Calculated properties

With r2SCAN, we obtain for SrCaAg (space group Cmcm) a shear modulus of 11.9 GPa, a Young's modulus of 30.6 GPa, a Poisson ratio of 0.29, a density of 3.82 g/cm³, a hydrostatic bulk modulus of 24.2 GPa and a universal anisotropy index of 0.39.
With r2SCAN, we obtain for Y4CoRh (space group C2/c) a shear modulus of 16.8 GPa, a Young's modulus of 45.8 GPa, a Poisson ratio of 0.37, a density of 5.75 g/cm³, a hydrostatic bulk modulus of 56.4 GPa and a universal anisotropy index of 4.5.
Calculations on Zr6AuIn (space group Pm-3) with r2SCAN yield a shear modulus of 58.8 GPa, a Young's modulus of 150 GPa, a Poisson ratio of 0.28, a density of 8.28 g/cm³, a hydrostatic bulk modulus of 112 GPa and a universal anisotropy index of 0.34.
Calculations on Ba2MgZn4Ge3 (space group P-4m2) with r2SCAN yield a shear modulus of 35.8 GPa, a Young's modulus of 88.0 GPa, a Poisson ratio of 0.23, a density of 5.82 g/cm³, a hydrostatic bulk modulus of 54.2 GPa and a universal anisotropy index of 0.20.
With r2SCAN+rVV10, we obtain for CrZr3S8 (space group R-3m) a shear modulus of 13.3 GPa, a Young's modulus of 35.8 GPa, a Poisson ratio of 0.34, a density of 3.67 g/cm³, a hydrostatic bulk modulus of 32.1 GPa and a universal anisotropy index of 20.
Calculations on K2Mn3S4 (space group P2/c) with r2SCAN yield a shear modulus of 14.8 GPa, a Young's modulus of 38.1 GPa, a Poisson ratio of 0.28, a density of 2.92 g/cm³, a hydrostatic bulk modulus of 29.3 GPa and a universal anisotropy index of 0.92. When K2Mn3S4 (orthorhombic) is measured, the density is 2.83 g/cm³ (single crystal, X-ray).
Calculations on BaV10O15 (space group Cmce) with r2SCAN+U yield a shear modulus of 91.2 GPa, a Young's modulus of 233 GPa, a Poisson ratio of 0.28, a density of 5.24 g/cm³, a hydrostatic bulk modulus of 174 GPa and a universal anisotropy index of 0.10.
Calculations on NiPtF6 (space group P-31c) with r2SCAN+U yield a shear modulus of 34.1 GPa, a Young's modulus of 87.1 GPa, a Poisson ratio of 0.28, a density of 6.51 g/cm³, a hydrostatic bulk modulus of 64.4 GPa and a universal anisotropy index of 0.67. As measured, NiPtF6 (LiSbF6 type, R-3) has a density of 6.35 g/cm³ (powder).